DFT results

| Crystal | Symmetry | Case | Method | Remark | Highest Γ-point phonon frequency [cm⁻¹] | lab value |
|---|---|---|---|---|---|---|
| Pb3ZnSTe3 | R3m | - | PET-OMAD-S (machine-learned potential) | without LO-TO splitting | 186 | - |
| BaCu2Al | R-3m | [0001] axis strained uniaxially by +2.25% | HSE06 | without LO-TO splitting | 295 | - |
| t-HfO2 | - | pressurized to 7.5 GPa | PBEsol | without LO-TO splitting | 696 | HfO2 (monoclinic, P21/c) at ambient pressure: highest zone-centre phonon 774 cm⁻¹ (highest Raman-active mode, Raman spectroscopy) |
| CsRbK2Au2Sb2 | Pm | -1.5% biaxial strain parallel to (001) | PBEsol | without LO-TO splitting | 181 | - |
| SrMg2H6 | P-31m | -2.25% biaxial strain in the (11-20) plane, other dimensions held | HISS | without LO-TO splitting | 1424 | - |
| SrPdF6 | Fm-3m | +3% biaxial strain parallel to (001) | r²SCAN | without LO-TO splitting | 604 | - |
| Pt3TeS5 | Cm | [010] axis strained uniaxially by -3% | r²SCAN+D3(BJ) | without LO-TO splitting | 363 | - |
| CuHg2AlTe4 | I-42m | - | MACE-MPA-0 (machine-learned potential) | without LO-TO splitting | 253 | - |
| YNi6P4 | P-6m2 | - | SevenNet-l3i5 (machine-learned potential) | without LO-TO splitting | 356 | - |
| MgTiCuZn | F-43m | - | PBEsol | without LO-TO splitting | 293 | - |
| Ti4SnGeAs2Te4 | I-42m | pressurized to 1.5 GPa | r²SCAN+D3(BJ) | without LO-TO splitting | 280 | - |
| FrKF2 | R-3m | -1.2% biaxial strain parallel to (0001) | r²SCAN | without LO-TO splitting | 246 | - |
| Rb2Pt | Fm-3m | - | LDA | without LO-TO splitting | 89 | - |
| L12 MnNi3 | Pm-3m | +0.8% biaxial strain parallel to (001) | HSE06 | without LO-TO splitting | 290 | - |
| Cd3HgS2Se2 | R3m | - | PET-OMat-S (machine-learned potential) | without LO-TO splitting | 262 | - |
| Cu2B2S3Se | C2 | -1% biaxial strain parallel to (001) | r²SCAN | without LO-TO splitting | 657 | - |